Simulation summary

We ran r²SCAN+rVV10 on a single Nb adatom on 1 ML pseudomorphic Nb/Ta(110) (remark: this method missed its lab check on metal adatoms; functionals disagree on its spin; the added element's arrangement is assumed) and found that its adsorption energy from the free atom (negative if bound) is -5.281 eV.
When an isolated Cu adatom on Cu(111) with 0.25 ML of Cr substituted into the surface layer is calculated with DFT (PBEsol) (remark: the same calculation in r2SCAN+rVV10 missed its lab check on metal adatoms; the added element's arrangement is assumed), the adsorption energy from the free atom (negative if bound) is -3.246 eV.
When a single Ir adatom on W(110) with both in-plane lattice constants reduced by 3% is calculated with r²SCAN+rVV10 (remark: this method missed its lab check on metal adatoms), the adsorption energy from the free atom (negative if bound) is -7.735 eV.
When a single Cu adatom on two layers of pseudomorphic Ag on Mo(110) is calculated with DFT (PBEsol) (remark: the same calculation in r2SCAN+rVV10 missed its lab check on metal adatoms; the added element's arrangement is assumed), the adsorption energy from the free atom (negative if bound) is -3.031 eV.
When a single Ru adatom on a (1×1) Ag bilayer on Ru(0001) is calculated with DFT (PBEsol) (remark: the same calculation in r2SCAN+rVV10 missed its lab check on metal adatoms; the adatom is metastable, as it's lower once it enters or rearranges the surface; the added element's arrangement is assumed), the adsorption energy from the free atom (negative if bound) is -3.136 eV.
When a single Ti adatom on TiN(111), with a full layer of O in the places of the next N is calculated with r²SCAN+rVV10 (remark: this method missed its lab check on metal adatoms; an idealized termination), the adsorption energy from the free atom (negative if bound) is -5.251 eV.